Mg5P8 (C2/m) by r2SCAN meta-GGA -> elastic stiffness C11 136 GPa, elastic stiffness C12 35.6 GPa, elastic stiffness C13 30.5 GPa, elastic stiffness C22 134 GPa, elastic stiffness C23 26.8 GPa, elastic stiffness C33 146 GPa
NpCeN2Te (I4mm, #107) by HSE06 hybrid DFT -> theoretical band gap 1.3 eV
La2Rh4ZnSb3 (P-4m2) by r2SCAN meta-GGA -> V_zz at the La nucleus -1.84 ×10²¹ V/m², quadrupole asymmetry parameter for lanthanum 0.10, size of the La NMR quadrupolar coupling C_Q 9.18 MHz, highest ν_NQR(La) 1.97 MHz, V_zz at the Zn nucleus 2.54 ×10²¹ V/m², quadrupole asymmetry parameter for zinc 0.00
InCuP2Se6 (P-31c, #163) by r2SCAN + spin-orbit coupling -> energy separation of the spin-split valence bands 0.00 meV, k-linear spin-splitting coefficient of the valence band 0.00 eV Å, spin splitting of the conduction band 0.00 meV, SOC-induced spin-splitting parameter α (conduction band) 0.00 eV Å